First-principles data

We ran r2SCAN+Gutzwiller on Co₃Pt (I4/mmm) and found that its ratio of the Gutzwiller effective mass to the band mass is 1.27 and its RMS local magnetic moment along one axis on the most magnetic site (Gutzwiller approximation) is 1.44 Bohr magnetons.